{"formula": "hexagonal intermetallic Ti5ZnGa3", "sg": "No. 193", "xc": "DFT (r2SCAN)", "shear elastic modulus [GPa]": 78.7, "Young modulus [GPa]": 195, "Poisson's ratio (μ)": 0.24, "ρ [g/cm^3]": 6.01, "modulus of hydrostatic compression [GPa]": 124, "universal anisotropy factor A_U": 0.15}
{"formula": "rhombohedral strontium tin telluride (SrSnTe2)", "sg": "No. 166", "xc": "r²SCAN+rVV10", "shear elastic modulus [GPa]": 23.9, "Young modulus [GPa]": 60.0, "Poisson's ratio (μ)": 0.25, "ρ [g/cm^3]": 5.50, "modulus of hydrostatic compression [GPa]": 40.4, "universal anisotropy factor A_U": 2.1}
{"formula": "trigonal barium niobium molybdenum oxide (Ba3Nb2MoO9)", "sg": "No. 164", "xc": "r²SCAN+U", "shear elastic modulus [GPa]": 94.7, "Young modulus [GPa]": 240, "Poisson's ratio (μ)": 0.27, "ρ [g/cm^3]": 6.68, "modulus of hydrostatic compression [GPa]": 171, "universal anisotropy factor A_U": 0.14}
{"formula": "MgMnInO4", "sg": "P4122", "xc": "r²SCAN+U", "shear elastic modulus [GPa]": 56.9, "Young modulus [GPa]": 152, "Poisson's ratio (μ)": 0.34, "ρ [g/cm^3]": 5.29, "modulus of hydrostatic compression [GPa]": 156, "universal anisotropy factor A_U": 1.8}
{"formula": "Ti3NbRh2", "sg": "P4/mmm", "xc": "DFT (r2SCAN)", "shear elastic modulus [GPa]": 42.7, "Young modulus [GPa]": 119, "Poisson's ratio (μ)": 0.39, "ρ [g/cm^3]": 7.88, "modulus of hydrostatic compression [GPa]": 178, "universal anisotropy factor A_U": 4.7}
{"formula": "tetragonal intermetallic Mg2Ni", "sg": "No. 140", "xc": "DFT (r2SCAN)", "shear elastic modulus [GPa]": 33.9, "Young modulus [GPa]": 87.1, "Poisson's ratio (μ)": 0.29, "ρ [g/cm^3]": 3.54, "modulus of hydrostatic compression [GPa]": 67.7, "universal anisotropy factor A_U": 0.55, "measured": "Mg2Ni (hexagonal, P6222): density 3.43 g/cm³ (calculated from unit cell)"}
{"formula": "LaIr2GaGe", "sg": "P4/nmm", "xc": "DFT (r2SCAN)", "shear elastic modulus [GPa]": 47.4, "Young modulus [GPa]": 129, "Poisson's ratio (μ)": 0.36, "ρ [g/cm^3]": 11.8, "modulus of hydrostatic compression [GPa]": 155, "universal anisotropy factor A_U": 0.23}
{"formula": "tetragonal iron aluminum boride (FeAl2B2)", "sg": "No. 127", "xc": "DFT (r2SCAN)", "shear elastic modulus [GPa]": 135, "Young modulus [GPa]": 330, "Poisson's ratio (μ)": 0.22, "ρ [g/cm^3]": 4.58, "modulus of hydrostatic compression [GPa]": 195, "universal anisotropy factor A_U": 0.53}
{"formula": "trigonal HfZr3Sb2P2", "sg": "No. 156", "xc": "DFT (r2SCAN)", "shear elastic modulus [GPa]": 73.3, "Young modulus [GPa]": 183, "Poisson's ratio (μ)": 0.25, "ρ [g/cm^3]": 7.45, "modulus of hydrostatic compression [GPa]": 122, "universal anisotropy factor A_U": 0.73}
{"formula": "YRh4ZnIn2", "sg": "P4/mmm", "xc": "DFT (r2SCAN)", "shear elastic modulus [GPa]": 71.7, "Young modulus [GPa]": 187, "Poisson's ratio (μ)": 0.30, "ρ [g/cm^3]": 10.1, "modulus of hydrostatic compression [GPa]": 158, "universal anisotropy factor A_U": 0.06}
{"formula": "monoclinic boron diselenide (BSe2)", "sg": "No. 14", "xc": "r²SCAN+rVV10", "shear elastic modulus [GPa]": 10.0, "Young modulus [GPa]": 24.9, "Poisson's ratio (μ)": 0.25, "ρ [g/cm^3]": 3.90, "modulus of hydrostatic compression [GPa]": 13.5, "universal anisotropy factor A_U": 3.4}
{"formula": "trigonal yttrium copper phosphide (YCu2P2)", "sg": "No. 164", "xc": "DFT (r2SCAN)", "shear elastic modulus [GPa]": 46.9, "Young modulus [GPa]": 123, "Poisson's ratio (μ)": 0.31, "ρ [g/cm^3]": 5.49, "modulus of hydrostatic compression [GPa]": 111, "universal anisotropy factor A_U": 0.66}
{"formula": "o-CsCu5S3", "xc": "DFT (r2SCAN)", "shear elastic modulus [GPa]": 16.5, "Young modulus [GPa]": 43.7, "Poisson's ratio (μ)": 0.32, "ρ [g/cm^3]": 5.39, "modulus of hydrostatic compression [GPa]": 39.0, "universal anisotropy factor A_U": 1.3}
{"formula": "tetragonal strontium rhodium tin antimonide (Sr2Rh4Sn3Sb)", "sg": "No. 115", "xc": "DFT (r2SCAN)", "shear elastic modulus [GPa]": 31.1, "Young modulus [GPa]": 84.5, "Poisson's ratio (μ)": 0.36, "ρ [g/cm^3]": 7.97, "modulus of hydrostatic compression [GPa]": 100, "universal anisotropy factor A_U": 0.16}
{"formula": "monoclinic lanthanum cobalt germanide (La3CoGe)", "sg": "No. 11", "xc": "DFT (r2SCAN)", "shear elastic modulus [GPa]": 13.0, "Young modulus [GPa]": 35.7, "Poisson's ratio (μ)": 0.37, "ρ [g/cm^3]": 6.75, "modulus of hydrostatic compression [GPa]": 45.2, "universal anisotropy factor A_U": 2.6}
{"formula": "triclinic sodium tricyanomethanide (NaC4N3)", "sg": "No. 2", "xc": "DFT (r2SCAN)", "shear elastic modulus [GPa]": 6.2, "Young modulus [GPa]": 16.8, "Poisson's ratio (μ)": 0.35, "ρ [g/cm^3]": 1.52, "modulus of hydrostatic compression [GPa]": 14.7, "universal anisotropy factor A_U": 7.4}